Q: What does PBEsol give for orthorhombic Na$_2$FeC$_5$N$_6$H$_4$O$_3$ (space group Pnnm) (-2% biaxial strain parallel to (001))?
A: The maximum distance from Na to its first-shell neighbors is 2.502 Å and the out-of-plane strain normal to (001) is 1.616 %.

Task: estimate the HSE06 result for Na3CrH6 (space group C2/m) (-0.5% biaxial strain in the (001) plane).
Answer: maximum distance from Na to its first-shell neighbors 2.444 Å and out-of-plane strain normal to (001) 0.355 %

Q: What does PBEsol give for ferruccite (NaBF4) (space group Cmcm) (-1.2% uniaxial strain along [001])?
A: The maximum distance from Na to its first-shell neighbors is 2.576 Å and the average lateral strain is 0.198 %.

Task: estimate the r²SCAN result for LaNa2BiS4 (space group P-1) (-2% uniaxial strain along [001]).
Answer: maximum distance from Na to its first-shell neighbors 3.036 Å and average lateral strain 0.457 %